Calculated properties

amorphous ternary oxide containing indium and zinc in a mole ratio of 1 to 2, In atom (bonded to 5 O at 2.10 to 2.30 Å), pristine, quenched model 1; LAK on r²SCAN geometries (remark: such values missed their lab check, which had only other elements; a learned potential made the glass); indium-115 quadrupolar coupling C_Q -248 MHz
amorphous In-Ga-Zn oxide (In:Ga:Zn = 1:2:1), In atom (bonded to 5 O; 3.77 Å from the defect) at interstitial H (charge +1; as a hydroxyl; nearest metals Ga at 2.4 Å, Zn at 2.7 Å, In at 2.7 Å, Ga at 2.8 Å and In at 3.0 Å); HSE06 on r²SCAN geometries (remark: such values missed their lab check, which had only other elements; a learned potential made the glass; the sign means little, as η is near 1); indium-115 quadrupolar coupling C_Q -189 MHz
low-density amorphous structure of InGaZnO$_{4}$ at 4.75 grams per cubic centimetre, In atom (with a share of the trapped electrons; neighbours O at 2.19 and 2.44 Å; nearest metal Zn at 3.35 Å; 2.91 Å from the defect) at an O vacancy holding one H (charge -1; as H on metal; the missing O was bonded to 3 In; nearest metals In at 2.0 Å, In at 2.6 Å, In at 2.9 Å, Zn at 3.1 Å and In at 3.6 Å); LAK on r²SCAN geometries (remark: such values missed their lab check, which had only other elements; a learned potential made the glass; metals trap two of the electrons, and in HSE06 such forms are almost never as stable as charge +1); indium-115 quadrupolar coupling C_Q -288 MHz; EFG asymmetry parameter η 0.76
glassy In$_{2}$O$_{3}$, In atom (bonded to 6 O; to 7 O without the defect; 3.52 Å from the defect) at an O vacancy (charge +2; the missing O was bonded to 3 In; nearest metals In at 2.1 Å, In at 2.5 Å, In at 3.3 Å, In at 3.4 Å and In at 3.5 Å); r2SCAN (remark: such values missed their lab check, which had only other elements; a learned potential made the glass; includes a lasting rearrangement of the glass); indium-115 quadrupolar coupling C_Q -153 MHz; EFG asymmetry parameter η 0.86
amorphous ternary oxide containing indium and zinc in a mole ratio of 1 to 3, In atom (bonded to 6 O; 2.59 Å from the defect) at an O vacancy (charge +2; the missing O was bonded to 3 In and 1 Zn; nearest metals In at 2.0 Å, In at 2.2 Å, In at 2.6 Å, Zn at 2.8 Å and Zn at 2.9 Å); LAK on r²SCAN geometries (remark: such values missed their lab check, which had only other elements; a learned potential made the glass; includes a lasting rearrangement of the glass; the sign means little, as η is near 1); indium-115 quadrupolar coupling C_Q 132 MHz
amorphous ternary oxide containing indium and gallium in a mole ratio of 1 to 2, In atom (bonded to 6 O; 2.83 Å from the defect) at interstitial H (charge -1; as a hydroxyl; nearest metals Ga at 2.5 Å, In at 2.6 Å, Ga at 2.6 Å, In at 2.8 Å and Ga at 2.9 Å); HSE06 on r²SCAN geometries (remark: such values missed their lab check, which had only other elements; a learned potential made the glass; metals trap two of the electrons, and in HSE06 such forms are almost never as stable as charge +1; includes a lasting rearrangement of the glass); indium-115 quadrupolar coupling C_Q 138 MHz
amorphous In-Ga-Zn oxide (In:Ga:Zn = 2:2:1), In atom (bonded to 4 O at 2.02 to 2.12 Å), defect-free, quenched sample 3; r2SCAN (remark: such values missed their lab check, which had only other elements; a learned potential made the glass); indium-115 quadrupolar coupling C_Q 349 MHz; EFG asymmetry parameter η 0.77
amorphous ternary oxide containing indium and gallium in a mole ratio of 1 to 5, In atom (bonded to 5 O; to 6 O without the defect; 3.16 Å from the defect) at an O vacancy holding two H (charge +2; as one H on metal and a hydroxyl; the missing O was bonded to 1 In and 3 Ga; nearest metals Ga at 1.9 Å, Ga at 2.2 Å, Ga at 2.3 Å, In at 2.5 Å and Ga at 3.6 Å); HSE06 on r²SCAN geometries (remark: such values missed their lab check, which had only other elements; a learned potential made the glass); indium-115 quadrupolar coupling C_Q 330 MHz
amorphous In-Ga-Zn oxide (In:Ga:Zn = 4:2:3), In atom (bonded to 5 O; 3.26 Å from the defect) at an O vacancy holding two H (charge 0; as two H on metals; the missing O was bonded to 3 In; nearest metals In at 1.9 Å, In at 2.2 Å, In at 2.3 Å, Zn at 2.9 Å and Zn at 3.2 Å); LAK on r²SCAN geometries (remark: such values missed their lab check, which had only other elements; a learned potential made the glass); indium-115 quadrupolar coupling C_Q -86 MHz
amorphous In-Ga-Zn oxide (In:Ga:Zn = 4:1:1), In atom (bonded to 6 O; 3.36 Å from the defect) at interstitial H (charge -1; as H on metal; nearest metals Zn at 1.8 Å, In at 1.8 Å, In at 2.8 Å, Ga at 2.9 Å and In at 3.0 Å); LAK on r²SCAN geometries (remark: such values missed their lab check, which had only other elements; a learned potential made the glass; usually not the lowest form at this charge); indium-115 quadrupolar coupling C_Q 70 MHz
a-In–Ga–Zn–O with cation ratio In:Ga:Zn = 2:1:1, In atom (bonded to 5 O; 3.57 Å from the defect) at an O vacancy (charge 0; the missing O was bonded to 3 In and 1 Ga; nearest metals In at 1.8 Å, Ga at 1.9 Å, In at 2.6 Å, In at 3.4 Å and In at 3.6 Å); LAK on r²SCAN geometries (remark: such values missed their lab check, which had only other elements; a learned potential made the glass; the sign means little, as η is near 1); indium-115 quadrupolar coupling C_Q -177 MHz
amorphous ternary oxide containing indium and gallium in a mole ratio of 3 to 1, In atom (with a share of the trapped electrons; neighbours O at 2.10, 2.12, 2.21, 2.30 and 2.40 Å; nearest metal In at 2.80 Å; 2.69 Å from the defect) at interstitial H (charge -1; as a hydroxyl; nearest metals In at 2.7 Å, In at 2.7 Å, In at 2.7 Å, In at 2.8 Å and In at 2.9 Å); HSE06 on r²SCAN geometries (remark: such values missed their lab check, which had only other elements; a learned potential made the glass; it may ionize in a larger cell; metals trap two of the electrons, and in HSE06 such forms are almost never as stable as charge +1; the sign means little, as η is near 1); indium-115 quadrupolar coupling C_Q 249 MHz; EFG asymmetry parameter η 0.93
a-In–Ga–Zn–O with cation ratio In:Ga:Zn = 2:3:1, In atom (bonded to 6 O at 2.12 to 2.43 Å), pristine, quenched model 1; r²SCAN with semicore states (remark: such values missed their lab check, which had only other elements; a learned potential made the glass); indium-115 quadrupolar coupling C_Q 121 MHz
a-In–Ga–Zn–O with cation ratio In:Ga:Zn = 2:1:2, In atom (with a share of the trapped electrons; neighbours O at 2.09, 2.16, 2.26 and 2.30 Å; nearest metal Ga at 2.59 Å; 3.62 Å from the defect) at an O vacancy holding one H (charge -1; as H on metal; the missing O was bonded to 2 Ga and 1 Zn; nearest metals Zn at 1.7 Å, Ga at 1.8 Å, Ga at 2.6 Å, Zn at 2.9 Å and In at 3.2 Å); LAK on r²SCAN geometries (remark: such values missed their lab check, which had only other elements; a learned potential made the glass; it may ionize in a larger cell; metals trap two of the electrons, and in HSE06 such forms are almost never as stable as charge +1; includes a lasting rearrangement of the glass); indium-115 quadrupolar coupling C_Q 195 MHz; EFG asymmetry parameter η 0.48
amorphous In-Ga-Zn oxide (In:Ga:Zn = 1:1:2), In atom (with a share of the trapped electrons; neighbours O at 2.10, 2.14, 2.20 and 2.43 Å; nearest metal Zn at 2.76 Å; 3.35 Å from the defect) at an O vacancy holding one H (charge -1; as H on metal; the missing O was bonded to 1 In, 1 Ga and 2 Zn; nearest metals Zn at 1.9 Å, Zn at 1.9 Å, In at 2.5 Å, Ga at 2.9 Å and In at 3.4 Å); LAK on r²SCAN geometries (remark: such values missed their lab check, which had only other elements; a learned potential made the glass; it may ionize in a larger cell; metals trap two of the electrons, and in HSE06 such forms are almost never as stable as charge +1; includes a lasting rearrangement of the glass); indium-115 quadrupolar coupling C_Q -278 MHz; EFG asymmetry parameter η 0.47
a-In–Ga–Zn–O with cation ratio In:Ga:Zn = 10:1:1, In atom (bonded to 6 O; to 5 O without the defect; 3.97 Å from the defect) at interstitial H (charge -1; as a hydroxyl; nearest metals In at 2.4 Å, In at 2.5 Å, In at 2.6 Å, In at 2.7 Å and In at 2.9 Å); LAK on r²SCAN geometries (remark: such values missed their lab check, which had only other elements; a learned potential made the glass; the structure isn't a minimum in HSE06; it may ionize in a larger cell; metals trap two of the electrons, and in HSE06 such forms are almost never as stable as charge +1; includes a lasting rearrangement of the glass); indium-115 quadrupolar coupling C_Q 125 MHz